At the r²SCAN+rVV10 level, a single Mo adatom on Al(111) with Bi in a quarter of its top layer (remark: this method missed its lab check on metal adatoms; a lower site may have been missed; probably depends on the cell's size; the added element's arrangement is assumed; one such structure, met by chance) shows an adsorption energy referenced to the free atom, for the incorporated or reconstructed state of -6.669 eV.
According to r²SCAN+rVV10, Al_1 on clean GaN(10-10) (remark: this method missed its lab check on metal adatoms; one such structure, met by chance) has an adsorption energy referenced to the free atom, for the incorporated or reconstructed state of -4.775 eV.